{"compound": "gaseous GaH3(C2H4)", "system": "name: (ethylene)trihydridogallium", "method": "ωB97X-D3(BJ)", "Hirshfeld charge on Ga [e]": 0.26, "net Hirshfeld charge on each monatomic H ligand of the central Ga [e]": -0.14, "q_Hirshfeld(C2H4) [e]": 0.16}
{"compound": "gaseous GaMe(iPr)⁻", "system": "singlet, anion of: isopropyl(methyl)gallium", "method": "ωB97X-D3(BJ)", "Hirshfeld charge on Ga [e]": -0.18, "methyl ligand charge (Hirshfeld) [e]": -0.38, "isopropyl Hirshfeld charge [e]": -0.44}
{"compound": "gaseous GaF3(py)", "system": "name: trifluoro(pyridine)gallium", "method": "ωB97X-D3(BJ)", "Hirshfeld charge on Ga [e]": 0.60, "Hirshfeld atomic charge of each F [e]": -0.33, "Hirshfeld charge on the pyridine ligand [e]": 0.39}
{"compound": "gaseous GaCl2(OH2)", "system": "name: aquadichlorogallium", "method": "ωB97X-D3(BJ)", "Hirshfeld charge on Ga [e]": 0.33, "Hirshfeld atomic charge of each Cl [e]": -0.27, "Hirshfeld charge on the aqua ligand [e]": 0.21, "Hirshfeld atomic spin population of gallium": 0.72, "Hirshfeld spin population per Cl atom": 0.12, "Hirshfeld spin population on the aqua ligand": 0.04}
{"compound": "gaseous GaCl2(NHtBu)⁻", "system": "doublet, anion of: (tert-butylamido)dichlorogallium", "method": "ωB97X-D3(BJ)", "Hirshfeld charge on Ga [e]": 0.18, "lowest net atomic charge on Cl from Hirshfeld population analysis [e]": -0.40, "maximum Hirshfeld partial charge among the Cl atoms [e]": -0.39, "Hirshfeld charge on the tert-butylamido ligand [e]": -0.39, "Hirshfeld atomic spin population of gallium": 0.69, "minimum Cl atomic spin population (Hirshfeld)": 0.09}
{"compound": "gaseous GaMe2(OCH2CF3)⁻", "system": "doublet, anion of: dimethyl(2,2,2-trifluoroethoxo)gallium", "method": "ωB97X-D3(BJ)", "Hirshfeld charge on Ga [e]": 0.13, "least positive q_Hirshfeld on one Me ligand [e]": -0.31, "Hirshfeld charge per methyl ligand (most positive value) [e]": -0.30, "Hirshfeld charge on the 2,2,2-trifluoroethoxo ligand [e]": -0.51, "Hirshfeld atomic spin population of gallium": 0.71, "lowest integrated Hirshfeld spin density on a single CH3 ligand": 0.10}
{"compound": "gaseous GaBr2⁻", "system": "singlet, anion of: gallium dibromide", "method": "ωB97X-D3(BJ)", "Hirshfeld charge on Ga [e]": -0.05, "Hirshfeld atomic charge of each Br [e]": -0.47}
{"compound": "gaseous GaCl3(AsH3)⁻", "system": "doublet, in loosely held pieces, anion of: (arsine)trichlorogallium", "method": "ωB97X-D3(BJ)", "Hirshfeld charge on Ga [e]": 0.15, "lowest net atomic charge on Cl from Hirshfeld population analysis [e]": -0.36, "maximum Hirshfeld partial charge among the Cl atoms [e]": -0.34, "Hirshfeld atomic spin population of gallium": 0.69, "Hirshfeld spin population per Cl atom": 0.10}
{"compound": "gaseous GaH(NH2)2⁺", "system": "doublet, cation of: diamidohydridogallium", "method": "ωB97X-D3(BJ)", "Hirshfeld charge on Ga [e]": 0.68, "partial charge (Hirshfeld) of the lone H on central Ga [e]": -0.04, "q_min (Hirshfeld, one amido ligand) [e]": -0.02, "most positive Hirshfeld fragment charge of an amido ligand [e]": 0.39, "Hirshfeld atomic spin population of gallium": 0.01, "Hirshfeld spin density on the terminal H of the central Ga atom": 0.00}
{"compound": "gaseous GaClBr", "system": "name: bromochlorogallium", "method": "ωB97X-D3(BJ)", "Hirshfeld charge on Ga [e]": 0.39, "Hirshfeld charge on Cl [e]": -0.21, "Hirshfeld charge on Br [e]": -0.17, "Hirshfeld atomic spin population of gallium": 0.67, "Hirshfeld atomic spin population of chlorine": 0.14, "Hirshfeld atomic spin population of bromine": 0.18}
{"compound": "gaseous GaMe2Et⁺", "system": "doublet, cation of: ethyldimethylgallium", "method": "ωB97X-D3(BJ)", "Hirshfeld charge on Ga [e]": 0.68, "Hirshfeld charge on each CH3 ligand [e]": 0.00, "Hirshfeld charge on the ethyl group [e]": 0.32, "Hirshfeld atomic spin population of gallium": 0.15, "unpaired spin population on each methyl ligand from Hirshfeld analysis": 0.05, "Hirshfeld spin on the Et ligand": 0.75}
{"compound": "gaseous GaMe2(acac)", "system": "name: (acetylacetonato)dimethylgallium", "method": "ωB97X-D3(BJ)", "Hirshfeld charge on Ga [e]": 0.49, "Hirshfeld charge on each CH3 ligand [e]": -0.17, "q_Hirshfeld(acac) [e]": -0.14}